Formula & Space group & System & Functional & Remark & Result \\
\hline
Ir & Fm-3m & Mo on Ir's site at the intrinsic stacking fault on (111) & PBEsol on r2SCAN geometries & not checked against measurements & segregation energy (on the site nearest the fault plane, negative if bound) -0.262 eV \\
Si(100)-(2×1), with one H on each dimer atom & - & reaction Si-H* + MoO2Cl2 → Si-MoO2Cl* + HCl (ligand exchange on a hydrogen-ended surface), 1.18 nm² cell & transition-state theory on HSE06-D3(BJ)//r2SCAN+rVV10 & not checked against measurements & log10 of the rate of crossing the barrier in s⁻¹ (from the gas at 1 Torr, per free site, 100 °C) -7.0; log10 of the rate of crossing the barrier in s⁻¹ (from the gas at 1 Torr, per free site, 200 °C) -5.3; log10 of the rate of crossing the barrier in s⁻¹ (from the gas at 1 Torr, per free site, 300 °C) -4.1; log10 of the rate of crossing the barrier in s⁻¹ (from the gas at 1 Torr, per free site, 400 °C) -3.3; log10 of the rate constant of crossing the barrier in s⁻¹ (from the adsorbed state, 100 °C) -3.0; log10 of the rate constant of crossing the barrier in s⁻¹ (from the adsorbed state, 200 °C) 0.3 \\
gaseous SiF & - & name: fluorosilylidyne radical & CCSD(T)//ωB97X-D3(BJ) & not checked against measurements & vertical ionization energy 7.47 eV; vertical electron affinity 0.76 eV; anion vertical detachment energy 0.91 eV \\
gas-phase abstraction Ru(CH2CHCHCH2)(PhEt) + OH → Ru(cyclo[C(CH2CH2)CHCHCHCHCH])(CH2CHCHCH2) + H2O & - & PhEt: ethylbenzene & ωB97X-D3(BJ) & - & reaction entropy at 298 K and 1 bar 10.2 J/(mol K); zero-point contribution to the reaction enthalpy -5.6 kJ/mol \\
O site occupied by C in a stack of amorphous SiO$_2$ between two TaN(001) contacts with an extra 4.0 O per nm² & - & 2.3 Å from the electrode's outer plane at interface 1, at a site bonded to 1 Si + 1 Ta, 8.0×10¹³ per cm² & LAK & one site in one model & number of Bader electrons that the electrode gains from the defect -0.24; Bader charge of the C atom -1.76 e \\
binding of the C$_2$H$_3$O$_2$⁻ anion to [In(C$_2$H$_3$O$_2$)(H$_2$O)$_5$]²⁺ yielding [In(C$_2$H$_3$O$_2$)$_2$(H$_2$O)$_4$]⁺ + H$_2$O in water & - & ligand, in any protonation state: acetate & r2SCAN-D4/SMD//B3LYP-D4 with 12 explicit outer waters & the same calculation in ωB97M-V/SMD missed its lab check; the method's mean absolute error on like measurements is 1.9 log units & log10 of the binding constant at 25 °C 2.7 \\
•C≡Si3 center with H added close to the SiO$_2$/4H-SiC{0001} interface of model 3 & - & 0.9 Å into the 4H-SiC from interface 2, the C face, (000-1), of 4H-SiC against SiO2 & r²SCAN & one site in one model; this method missed its lab check & C-H bond length (charge state 0) 1.095 Å; harmonic C-H stretch wavenumber (charge state 0) 3047 cm-1; anharmonic C-H stretch wavenumber (charge state 0) 2929 cm-1; harmonic C-D stretch wavenumber (charge state 0) 2237 cm-1; anharmonic C-D stretch wavenumber (charge state 0) 2173 cm-1 \\
RuH$_2$* → RuH* + H* on Ru/Si-terminated RuSi(110) with the CsCl structure & - & - & RPBE//rev-vdW-DF2 & - & activation barrier from the adsorbed reactant 0.51 eV \\
a 4-atom Ni cluster on bare monoclinic HfO2(-111) & - & lowest form found, unreacted with the surface & r2SCAN+rVV10 & this method missed its lab check & energy per atom relative to the bulk metal 1.66 eV; binding energy per atom against free atoms (positive if bound) 3.19 eV; energy to split into adsorbed clusters of 2 and 2 atoms 1.10 eV \\
gallium nitride (GaN) & - & oxygen interstitial ($\mathrm{O_{i}}$), with the pure elements as reservoirs & r2SCAN with HSE06 band edges & a lower state may be missing; not checked against measurements & formation energy with Fermi level in mid gap 1.82 eV; most stable charge with Fermi level in mid gap 0.00 e \\
CH$_2$CHCHCCH$_2$* → CH$_2$CCHCCH$_2$* + H* on Mo(111) & - & - & RPBE//rev-vdW-DF2 & not checked against measurements & reaction energy (each species adsorbed separately) -0.25 eV \\
low-density a-InGaZnO$_4$ model with ρ = 5.24 g·cm⁻³ & - & In atom (neighbours O at 1.99, 2.05, 2.10 and 2.14 Å; nearest metal In at 3.16 Å; 4.4 Å from the defect) at an O vacancy (charge +1; the missing O was bonded to 2 In and 2 Zn; nearest metals In at 2.2 Å, Zn at 2.4 Å, In at 2.5 Å, Zn at 2.6 Å and Ga at 3.7 Å) & LAK on r2SCAN geometries & a learned potential made the glass; this form is never the stable one in HSE06 & net s spin on the atom (in its PAW sphere) 0.002 electrons; net p spin on the atom (in its PAW sphere) 0.001 electrons; net d spin on the atom (in its PAW sphere) 0.001 electrons \\
amorphous In2O3 & - & O atom (bonded to 3 In at 2.08 to 2.14 Å), defect-free, quenched sample 2 & r²SCAN & such values missed their lab check; a learned potential made the glass & quadrupole coupling C_Q of ¹⁷O 5.53 MHz; field-gradient asymmetry η 0.05 \\
Ti-doped tetragonal ZrO$_2$ (P42/nmc) with 12.5% of the cation sites substituted & - & clamped to the polar phase's (111) plane at 0% biaxial strain, in its own lowest orientation, one quasi-random Zr28Ti4O64 cell & r2SCAN+rVV10 & the tetragonal cell is distorted, and is tetragonal only on average & mean Born effective charge of Ti 5.30 e; mean Born effective charge of Zr 5.47 e; mean Born effective charge of O -2.72 e \\
gaseous Se(OH) & - & name: hydroxoselenium & binary-encounter-Bethe (BEB) theory on Hartree-Fock orbitals with an ωB97M-V threshold & not checked against measurements & total electron-impact ionization cross section at 70 eV 5.68 Å²; total electron-impact ionization cross section at 100 eV 5.47 Å²; total electron-impact ionization cross section at 200 eV 4.30 Å²; total electron-impact ionization cross section at 500 eV 2.52 Å²; total electron-impact ionization cross section at 1000 eV 1.52 Å² \\
bare tungsten(110) & - & SiH2I2 adsorbed on a full inhibitor layer of (dimethylamino)trimethylsilane (bound by SiMe3(NMe2) → SiC5H14N* + ½ H2; 2.0 per nm²), less one molecule per cell,, 1.48 nm² cell & r2SCAN+rVV10 & not checked against measurements & molecular adsorption energy (negative if bound) -3.59 eV \\